DFT results

- BN (space group F-43m), Si diffusing interstitially, path: the lowest for long-range travel, charge 0: GGA-PBEsol (remark: not checked against measurements) migration barrier 5.29 eV, migration volume (positive if pressure raises the barrier) 2.5 Å³, slope of the migration barrier with tensile biaxial strain in the (001) plane (minimum over orientations) -126 meV/%, slope of the migration barrier with tensile biaxial strain in the (001) plane (maximum over orientations) -76 meV/%, slope of the migration barrier with tensile strain under uniaxial stress along [110] (minimum over orientations) -457 meV/%, slope of the migration barrier with tensile strain under uniaxial stress along [110] (maximum over orientations) 330 meV/%
- W2C (space group P-31m), Ca migration by the vacancy mechanism, on W's site, paired with a vacancy of W: optB86b-vdW on r²SCAN geometries (remark: not checked against measurements; activation energies built on it missed their lab check) migration barrier (along [001]) 3.51 eV, upper bound on the migration barrier (in all three dimensions) 3.66 eV, top of the highest hop in which the guest moves (above the lowest guest-vacancy pair) 1.77 eV
- NNb (space group P-6m2), Pt diffusing by the vacancy mechanism, on the Nb sublattice, in a pair with one Nb vacancy: r2SCAN meta-GGA (remark: not checked against measurements; activation energies built on it missed their lab check) migration barrier (within the (001) plane) 3.12 eV, upper bound on the migration barrier (in all three dimensions) 3.78 eV, top of the highest hop in which the guest moves (above the lowest guest-vacancy pair) 2.79 eV
- diffusion of the pair of substitutional Cl and a vacancy on N sites in bulk WC-type TaN: GGA-PBEsol (remark: not checked against measurements; not relaxed in its magnetic state) migration barrier 3.74 eV
- CNb (space group Fm-3m), Ca diffusing by the vacancy mechanism, on the Nb sublattice, in a pair with one Nb vacancy: r2SCAN meta-GGA (remark: not checked against measurements; activation energies built on it missed their lab check) migration barrier (in all three dimensions) 4.89 eV, top of the highest hop in which the guest moves (above the lowest guest-vacancy pair) 3.67 eV
- surface Si vacancy on C11b WSi2(103) with Si/W termination, bulk-truncated surface: r2SCAN meta-GGA (remark: this method missed its lab check on pure metals' adatoms; this ideal face wouldn't be stable in equilibrium) migration barrier (along [010]) 0.80 eV, migration barrier (across [010]) 1.57 eV
- diffusion of the pair of substitutional Ni and a vacancy on Cu sites along the (112)[1-10] symmetric tilt grain boundary in θ-CuAl2: r2SCAN meta-GGA (remark: not checked against measurements; a path might leave an antisite behind; a lower path may exist) migration barrier (along [1-10]) 2.57 eV, migration barrier (along [11-1]) 2.57 eV, migration barrier in the easiest direction minus the bulk's 1.05 eV, migration barrier in the easiest direction minus the bulk's, plus the segregation energy 0.04 eV
- AlIr (space group Pm-3m), Cd diffusing by the vacancy mechanism, on the Ir sublattice, in a pair with one Ir vacancy: PBEsol on r²SCAN geometries (remark: not checked against measurements; an upper bound; activation energies built on it missed their lab check) migration barrier (in all three dimensions) 4.64 eV, top of the highest hop in which the guest moves (above the lowest guest-vacancy pair) 1.24 eV
- diffusion of the interstitial H along the Σ5 (210)[001] symmetric tilt grain boundary in fluorite NiSi2: r2SCAN meta-GGA (remark: not checked against measurements) migration barrier (along [001]) 1.05 eV, migration barrier (along [1-20]) 1.21 eV, migration barrier in the easiest direction minus the bulk's 0.78 eV, migration barrier in the easiest direction minus the bulk's, plus the segregation energy -0.61 eV
- CoSi2 (space group Fm-3m), Cd diffusing by the vacancy mechanism, on the Si sublattice, in a pair with one Si vacancy: RPBE on r²SCAN geometries (remark: not checked against measurements; a structure wasn't relaxed in its final electronic state; activation energies built on it missed their lab check) migration barrier (in all three dimensions) 1.65 eV, top of the highest hop in which the guest moves (above the lowest guest-vacancy pair) 1.65 eV
- MoP (space group P-6m2), Re diffusing interstitially: r2SCAN meta-GGA (remark: not checked against measurements) migration barrier (within the (001) plane) 0.75 eV, migration barrier (in all three dimensions) 1.10 eV, solution energy at the highest saddle (against bulk Re) 8.24 eV
- IrO2 (space group P42/mnm), Sc diffusing by the vacancy mechanism, on the Ir sublattice, in a pair with one Ir vacancy: r2SCAN meta-GGA (remark: not checked against measurements; activation energies built on it missed their lab check) migration barrier (along [110]) 4.83 eV, upper bound on the migration barrier (within the (001) plane) 4.85 eV, upper bound on the migration barrier (in all three dimensions) 5.15 eV, top of the highest hop in which the guest moves (above the lowest guest-vacancy pair) 2.39 eV
- Nb, Nb-vacancy-assisted migration of Nb-site Ta, path: the lowest for long-range travel: r2SCAN meta-GGA (remark: an unconfirmed saddle) migration barrier 0.56 eV
- RuTi (space group Pm-3m), Ge diffusing by the vacancy mechanism, on the Ti sublattice, in a pair with one Ti vacancy: optB86b-vdW on r²SCAN geometries (remark: not checked against measurements; an upper bound; activation energies built on it missed their lab check) migration barrier (in all three dimensions) 2.65 eV, top of the highest hop in which the guest moves (above the lowest guest-vacancy pair) 1.82 eV
- Ag (space group Fm-3m), K diffusing by the vacancy mechanism, on the Ag sublattice, in a pair with one Ag vacancy: optB86b-vdW on r²SCAN geometries (remark: not checked against measurements) migration barrier (in all three dimensions) 0.67 eV, top of the highest hop in which the guest moves (above the lowest guest-vacancy pair) 0.04 eV, solute-vacancy binding energy (positive if they attract) 0.41 eV
- CTi (space group Fm-3m), Pd diffusing interstitially: r2SCAN meta-GGA (remark: not checked against measurements) migration barrier (in all three dimensions) 2.94 eV, solution energy at the highest saddle (against bulk Pd) 9.51 eV, energy of the true interstitial above the lowest form, where it takes a host atom's site 2.63 eV, migration barrier as a true interstitial, never resting on a host atom's site 0.67 eV